Computed values

formula	symmetry	functional	remark	alloy formation enthalpy from the P4/mmm parent compounds LaCr₂Si₂C and LaCr₂Ge₂C [meV atom⁻¹]
Cr₂LaSiGeC	P4mm, no. 99	PBEsol	doubtful: the cell and its end members may not have kept one structure	-1.502